Calculated properties

amorphous Si$_2$N$_2$O network, reaction Si-O + HBr → Si-Br + H-O of one molecule with one Si-O bond, at the bond with the lowest-energy activated complex found by r2SCAN+rVV10 (remark: barely checked against measurements; a learned potential made the glass; probably about 0.2 eV too low, to judge by coupled cluster on molecules; the attacked bond doesn't fully break) → barrier height from the molecule's lowest-energy configuration adjacent to the bond 0.23 eV
bare TiN(100), reaction HexSH → C6H13S* + H* (by S-H scission, with the H going to the surface's N; HexSH = hexanethiol), 1.16 nm² cell by rev-vdW-DF2//r2SCAN+rVV10 (remark: r2SCAN+rVV10 missed its lab check on barriers; crowded by its periodic images) → activation energy from the adsorbed state 0.28 eV
bare Nb(110) surface, etch step ClF3(g) → Cl (on 3 Nb) + 3 F (each on 3 Nb) (ClF3 breaking its Cl-F bond), 1.23 nm^2 surface supercell by r2SCAN+rVV10 (remark: not checked against measurements; no saddle was found) → energy barrier from the start of the reaction path 0.00 eV
model native oxide of W: a-WO$_3$, 4.1 OH nm⁻², reaction O-H* + Ru(PhEt)(Et-chd) → O-Ru(Et-chd)(PhEt·H)* (Ru(PhEt)(Et-chd) = (1-ethyl-1,4-cyclohexadiene)(ethylbenzene)ruthenium), simulation cell cross-section 1.46 nm² by optB88-vdW//r2SCAN+rVV10 (remark: r2SCAN+rVV10 missed its lab check on barriers; a lower path may exist; an electron probably moves on adsorption; crowded by its periodic images; may be too low, as electrons probably enter the slab's coarsely sampled conduction band; one patch of a glass that a learned potential made; the adsorbed molecule is an ion) → activation energy from the adsorbed state 0.83 eV
OH-covered amorphous SiO$_2$ (4.1 nm⁻²), etch step (*O)2SiF(OH) + HF(g) + HF(g) → (*O)SiF2(OH) + *OH + HF(g) (HF breaking the Si-O back bond, with a second HF as the proton's relay), 1.45 nm² cell, Si site starting with one 1.59 Å bond to F and 1.59, 1.61 and 1.63 Å bonds to O by RPBE//r2SCAN+rVV10 (remark: r2SCAN+rVV10 missed its lab check on barriers; one patch of a glass that a learned potential made; one site of one small amorphous model; the reference surface relaxed to a lower form; the surface is metastable, as it has a lower form) → activation barrier relative to the adsorbed state 1.05 eV, apparent activation barrier relative to the separated reactants 0.68 eV, reverse barrier from the adsorbed products 0.94 eV
bare silicon (001) wafer surface, 2×1 reconstructed, reaction Ge (second layer) + Si (top layer) → Ge (top layer) + Si (second layer) (direct exchange between the top two layers; the two bonded atoms swap places directly, with no adatom or vacancy to help), periodic surface cell, 2.36 nm² by RPBE//r2SCAN+rVV10 (remark: not checked against measurements; a bare dimer is flat rather than buckled in some state) → activation energy 1.39 eV, E$_a$,rev 1.58 eV
bare β-Si3N4(0001), reaction MeOH → OMe* + H* (dissociative adsorption), slab area 1.50 nm² per cell by r2SCAN+rVV10 (remark: this method missed its lab check on barriers; no saddle was found; the barrier from the intact adsorbed state is unknown) → activation barrier (from the start of the path) 0.00 eV
fluorinated α-Al2O3(0001), with 10.2 F per nm², ligand transfer F* + AlCl(CH3)2 → CH3* + AlFCl(CH3), which hands CH3 to a top Al atom (originally bonded to 2 O and 2 F), 1.37 nm² cell by r2SCAN+rVV10 (remark: this method missed its lab check on barriers; a higher saddle may lie on the way; the starting site has a lower form) → activation barrier relative to the adsorbed state 0.72 eV, apparent activation barrier relative to the separated reactants -0.94 eV, reverse barrier from the adsorbed products 0.53 eV, overall barrier including desorption (largest rise from any state to a later one) 1.38 eV